Within r²SCAN, an O atom (bonded to 1 In and 2 Ga; 3.08 Å from the defect) at an O vacancy holding one H (charge -1; as H on metal; the missing O was bonded to 2 In and 2 Zn; nearest metals Zn at 1.8 Å, In at 2.1 Å, Zn at 2.1 Å, In at 2.4 Å and Ga at 3.3 Å) in a-InGaZnO4 (cooling rate 270 K/ps) (remark: not checked against measurements; a learned potential made the glass; it may ionize in a larger cell; metals trap two of the electrons, and in HSE06 such forms are almost never as stable as charge +1; without the cell's charged background, about 0.2 eV higher per unit of positive charge; with the core hole its sign may differ) is found to have an O 1s XPS binding energy shift (initial-state approximation) referenced to the mean of all O sites in the defect-free film of -0.16 eV and a change in the atom's initial-state O 1s binding energy on introducing the defect of 0.07 eV.